Simulation summary

According to derived from AMSET without the carriers' screening of phonons (r2SCAN's bands fitted to HSE06's, with spin-orbit coupling), and from the phonons' Boltzmann equation (r2SCAN), cubic ZnIn2S4 [Fd-3m] (temperature: 300) has a peak figure of merit with holes at 900 K for the lattice scaled from 300 K of 0.506.
According to derived from AMSET without the carriers' screening of phonons (r2SCAN's bands fitted to HSE06's, with spin-orbit coupling), and from the phonons' Boltzmann equation (r2SCAN+rVV10), HfGeO4 [I41/a] has a peak figure of merit with holes at 900 K for the lattice scaled from 300 K of 0.1.
At the derived from AMSET without the carriers' screening of phonons (r2SCAN's bands fitted to HSE06's, with spin-orbit coupling), and from the phonons' Boltzmann equation (r2SCAN+rVV10) level, Cd₃BeS₄ [I4̄2m, tetragonal] shows a peak figure of merit with holes at 900 K for the lattice scaled from 300 K of 0.558.
At the derived from AMSET without the carriers' screening of phonons (r2SCAN's bands fitted to HSE06's, with spin-orbit coupling), and from the phonons' Boltzmann equation (r2SCAN) level, brownmillerite barium indate shows a peak figure of merit with holes at 900 K for the lattice scaled from 300 K of 0.173.
According to derived from AMSET without the carriers' screening of phonons (r2SCAN's bands fitted to HSE06's, with spin-orbit coupling), and from the phonons' Boltzmann equation (r2SCAN), Ag₂MgSiTe₄ [I4̄2m, tetragonal] has a peak figure of merit with holes at 900 K for the lattice scaled from 300 K of 1.754.
At the derived from AMSET without the carriers' screening of phonons (r2SCAN's bands fitted to HSE06's, with spin-orbit coupling), and from the phonons' Boltzmann equation (r2SCAN+rVV10) level, MgZnSeS [P3m1, trigonal] shows a peak figure of merit with holes at 900 K for the lattice scaled from 300 K of 0.127.
At the derived from AMSET without the carriers' screening of phonons (r2SCAN's bands fitted to HSE06's, with spin-orbit coupling), and from the phonons' Boltzmann equation (r2SCAN+rVV10) level, Mg₂ZnTe₃ [Cc, monoclinic] shows a peak figure of merit with holes at 900 K for the lattice scaled from 300 K of 0.323.
According to derived from AMSET without the carriers' screening of phonons (r2SCAN's bands fitted to HSE06's, with spin-orbit coupling), and from the phonons' Boltzmann equation (r2SCAN), lithium magnesium germanate [Pmn2₁, orthorhombic] has a peak figure of merit with holes at 900 K for the lattice scaled from 300 K of 0.0196.
According to derived from AMSET without the carriers' screening of phonons (r2SCAN's bands fitted to HSE06's, with spin-orbit coupling), and from the phonons' Boltzmann equation (r2SCAN+rVV10), Al₂SnTe [I4̄2d, tetragonal] has a peak figure of merit with holes at 900 K for the lattice scaled from 300 K of 0.59.
According to derived from AMSET without the carriers' screening of phonons (r2SCAN's bands fitted to HSE06's, with spin-orbit coupling), and from the phonons' Boltzmann equation (r2SCAN+rVV10), NbI2Br2 [Immm] has a peak figure of merit with holes at 900 K for the lattice scaled from 300 K of 1.35.
At the derived from AMSET without the carriers' screening of phonons (r2SCAN's bands fitted to HSE06's, with spin-orbit coupling), and from the phonons' Boltzmann equation (r2SCAN) level, In₄Sb₂S₉ [P3̄c1, trigonal] shows a peak figure of merit with holes at 900 K for the lattice scaled from 300 K of 0.64.
At the derived from AMSET without the carriers' screening of phonons (r2SCAN's bands fitted to HSE06's, with spin-orbit coupling), and from the phonons' Boltzmann equation (r2SCAN+rVV10) level, 3R-zirconium dichloride [R3m, rhombohedral] shows a peak figure of merit with holes at 900 K for the lattice scaled from 300 K of 0.494.
At the derived from AMSET without the carriers' screening of phonons (r2SCAN's bands fitted to HSE06's, with spin-orbit coupling), and from the phonons' Boltzmann equation (r2SCAN+rVV10) level, Sr3SbBO3 [P63/mmc] shows a peak figure of merit with holes at 900 K for the lattice scaled from 300 K of 0.256.
At the derived from AMSET without the carriers' screening of phonons (r2SCAN's bands fitted to HSE06's, with spin-orbit coupling), and from the phonons' Boltzmann equation (r2SCAN+rVV10) level, Cu₂MgSnTe₄ [I4̄2m, tetragonal] shows a peak figure of merit with holes at 900 K for the lattice scaled from 300 K of 1.23.
According to derived from AMSET without the carriers' screening of phonons (r2SCAN's bands fitted to HSE06's, with spin-orbit coupling), and from the phonons' Boltzmann equation (r2SCAN), BeZnSn₂As₄ [I4̄, tetragonal] has a peak figure of merit with holes at 900 K for the lattice scaled from 300 K of 0.6.
According to derived from AMSET without the carriers' screening of phonons (r2SCAN's bands fitted to HSE06's, with spin-orbit coupling), and from the phonons' Boltzmann equation (r2SCAN), LiCaAs [Pnma, orthorhombic] has a peak figure of merit with holes at 900 K for the lattice scaled from 300 K of 0.29.